Calculated properties

| formula | symmetry | system | method | result |
|---|---|---|---|---|
| Ti8Mn3Ag | P4/mmm | - | HSE06 | density of states within about 0.4 eV of the Fermi energy 0.683 states/eV per atom |
| NbMoC2 | P-6m2 | - | LDA | average volume per atom 11 Å3/atom |
| AgAl3Ti | #156 | at 15 GPa | PBEsol+DMFT | highest long-lived on-site d-electron moment in the paramagnetic (PM) phase 0.250 μ_B; largest instantaneous d-shell magnetic moment 1.710 μ_B; quasiparticle mass renormalization 1.153 |
| Br6I3LiRb2 | #12 | - | LDA (VWN) | computed min. direct gap 1.761 eV |